Calculated properties

1. tetragonal Fe6AlAsN2 (space group I-42m): DFT-PBEsol net magnetization 0.41 μB/atom